Calculated properties

At the EAM (force field) level, the (1 0 1) surface plane of FeCo$_2$Al$_3$ in P4/mmm (5.4 Å film) shows a γ$_{surf}$ of 1.38 J m⁻².

At the r2SCAN+D3(BJ)-ATM+SOC level, the (111) surface of Y6In2C in Fm-3m (11.2 Å film) (remark: doubtful: it includes the strain energy of another functional's geometry) shows a γ$_{surf}$ of 1.15 J m⁻².

At the HISS level, the (1 0 0) surface plane of LaNiAgSi$_2$ in P4/nmm (4.2 Å film) (remark: doubtful: it includes the strain energy of another functional's geometry) shows a γ$_{surf}$ of 1.41 J m⁻².

At the HSE06 level, the (1 0 0) surface plane of MgLa$_2$Y in I$\bar{4}$m2 (12.3 Å film) (remark: doubtful: it includes the strain energy of another functional's geometry) shows a γ$_{surf}$ of 0.76 J m⁻².

At the PBEsol level, the (1 1 0) surface plane of LaY$_4$As$_5$ in C2/m (7.8 Å film) shows a γ$_{surf}$ of 1.52 J m⁻².

At the SevenNet-l3i5 (machine-learned potential) level, the (1 0 1) surface plane of Zr$_2$BiO$_2$ in I4/mmm (3.5 Å film) shows a γ$_{surf}$ of 0.83 J m⁻².

At the rev-vdW-DF2 level, the (11$\bar{2}$0) surface plane of TlCdSbBr$_6$ in P312 (3.6 Å film) (remark: doubtful: it includes the strain energy of another functional's geometry) shows a γ$_{surf}$ of 0.20 J m⁻².

According to LDA, the (1 0 0) surface plane of Ir$_3$Pt in I4/mmm (7.7 Å film) (remark: doubtful: it includes the strain energy of another functional's geometry) has a γ$_{surf}$ of 3.16 J m⁻².

At the r2SCAN level, the (11$\bar{2}$0) surface plane of BaRhAg$_2$In$_4$ in R$\bar{3}$m (9.2 Å film) shows a γ$_{surf}$ of 0.66 J m⁻².

According to LDA, the (010) face of Ga2SSeTe in #9 (6.9 Å film) (remark: doubtful: it includes the strain energy of another functional's geometry) has a γ$_{surf}$ of 0.64 J m⁻².

At the HISS level, the (1 1 0) surface plane of NiSn$_6$Bi in C2/m (10.3 Å film) (remark: doubtful: it includes the strain energy of another functional's geometry) shows a γ$_{surf}$ of 0.55 J m⁻².

According to r2SCAN, the (11$\bar{2}$0) surface plane of ZrIrAs in P$\bar{6}$m2 (4.3 Å film) has a γ$_{surf}$ of 1.68 J m⁻².

According to LDA, the (11$\bar{2}$0) surface plane of BaCaAs$_2$ in P$\bar{6}$m2 (9.4 Å film) (remark: doubtful: it includes the strain energy of another functional's geometry) has a γ$_{surf}$ of 0.81 J m⁻².

According to PET-OMat-S (machine-learned potential), the (1 0 0) surface plane of WTi$_3$C$_4$ in I4/mmm (10.7 Å film) has a γ$_{surf}$ of 1.35 J m⁻².

At the r2SCAN level, the (110) surface of ZrNbMn2 in Fm-3m (4.4 Å film) shows a γ$_{surf}$ of 1.52 J m⁻².

According to HSE06, the (100) surface of Nb2WTiO8 in Cmmm (6.8 Å film) (remark: doubtful: it includes the strain energy of another functional's geometry) has a γ$_{surf}$ of 0.82 J m⁻².

At the HSE06 level, the (1 1 0) surface plane of Au$_4$Cu$_5$Zn in C2/m (11.2 Å film) (remark: doubtful: it includes the strain energy of another functional's geometry) shows a γ$_{surf}$ of 1.26 J m⁻².

According to AM05, the (1 1 0) surface plane of Ca$_2$Ta$_2$O$_7$ in C2/m (10.9 Å film) (remark: doubtful: it includes the strain energy of another functional's geometry) has a γ$_{surf}$ of 0.76 J m⁻².

At the PET-MAD-S 1.6 (machine-learned potential) level, the (100) surface of FrLiPo in P4/nmm (7.7 Å film) shows a γ$_{surf}$ of 0.29 J m⁻².

According to SevenNet-l3i5 (machine-learned potential), the (0 0 1) surface plane of NaCrF$_6$ in Fm$\bar{3}$m (12.2 Å film) has a γ$_{surf}$ of 0.09 J m⁻².

According to PBEsol, the (1 0 0) surface plane of Pb$_3$O$_4$ in Pbam (13.6 Å film) has a γ$_{surf}$ of 0.30 J m⁻².

According to HSE06, the (1 1 0) surface plane of CaCuBi in F$\bar{4}$3m (11.6 Å film) (remark: doubtful: it includes the strain energy of another functional's geometry) has a γ$_{surf}$ of 0.75 J m⁻².

According to LDA, the (11-20) surface of TiSi2C3 in P3m1 (7.8 Å film) (remark: doubtful: it includes the strain energy of another functional's geometry) has a γ$_{surf}$ of 2.59 J m⁻².

At the r2SCAN level, the (10$\bar{1}$0) surface plane of LaRuIn in P$\bar{6}$2m (12.9 Å film) shows a γ$_{surf}$ of 0.97 J m⁻².